{"formula": "Tc3Si", "sg": "P4/mmm", "xc": "r2SCAN meta-GGA", "magnetization M [μ_B/atom]": 0.00}
{"formula": "K2Si2O5", "sg": "C2/c", "xc": "r2SCAN meta-GGA", "magnetization M [μ_B/atom]": 0.00}
{"formula": "K5AuCl4", "sg": "C2/m", "xc": "r²SCAN+rVV10", "magnetization M [μ_B/atom]": 0.00}
{"formula": "LaPd6Te2", "sg": "I4mm", "xc": "r2SCAN meta-GGA", "magnetization M [μ_B/atom]": 0.00}
{"formula": "CeAuSb", "sg": "P63/mmc", "xc": "r2SCAN meta-GGA", "remark": "the magnetic order is undecided", "magnetization M [μ_B/atom]": 0.00}
{"formula": "CrNb8Mo7O32", "sg": "Fmmm", "xc": "r²SCAN+U", "magnetization M [μ_B/atom]": 0.00}
{"formula": "MgHgZn2Se4", "sg": "I-42m", "xc": "r²SCANh", "magnetization M [μ_B/atom]": 0.00}
{"formula": "Ba4BiFeO8", "sg": "Cmmm", "xc": "r2SCAN meta-GGA", "magnetization M [μ_B/atom]": 0.00}
{"formula": "TiV2O6", "sg": "Cm", "xc": "HSE06 hybrid DFT", "magnetization M [μ_B/atom]": 0.00}
{"formula": "Ba4HfO6", "sg": "R-3c", "xc": "r²SCANh", "magnetization M [μ_B/atom]": 0.00}
{"formula": "thiospinel CuIr2S4", "sg": "Fd-3m", "xc": "r²SCAN+rVV10", "magnetization M [μ_B/atom]": 0.00}
{"formula": "La5Tl2Bi2", "sg": "Cmce", "xc": "r2SCAN meta-GGA", "remark": "the magnetic order is undecided", "magnetization M [μ_B/atom]": 0.11}
{"formula": "Ca5Pd2Sb", "sg": "I4/mcm", "xc": "r2SCAN meta-GGA", "magnetization M [μ_B/atom]": 0.00}
{"formula": "Zn16PbSi16Sb31", "sg": "C2", "xc": "HSEsol", "magnetization M [μ_B/atom]": 0.00}
{"formula": "LuN", "sg": "Fm-3m", "xc": "r2SCAN meta-GGA", "magnetization M [μ_B/atom]": 0.00}
{"formula": "Ag2SnSeS2", "sg": "Cmc21", "xc": "r²SCAN+rVV10", "magnetization M [μ_B/atom]": 0.00}